Calculated properties

We ran OFR2 on Mg4Ag3 (R-3) (remark: doubtful) and found that its DOS near EF (about ±0.4 eV) is 0.320 states/eV per atom.
When a neutral Sr vacancy (12-fold site) in Sr3Zn2Sn2 (Immm) (35-atom cell) is calculated with HSEsol, the DOS near EF (about ±0.4 eV) is 0.391 states/eV per atom.